Calculated properties

[MGGAC] lead mercury sulfide (Pb5HgS6) (space group No. 164): hole mass (harmonic mean over directions) = 0.274 m_e
[HSE06] Ag2AuGaF6 (space group C2/m) (remark: doubtful): hole mass (harmonic mean over directions) = 2.623 m_e
[PBEsol] rubidium gold silver sulfide (Rb2AuAgS2) (space group No. 12) (remark: doubtful): hole mass (harmonic mean over directions) = 0.426 m_e
[r²SCAN] Pb2GaNbO6 (space group P4/mmm): hole mass (harmonic mean over directions) = 0.509 m_e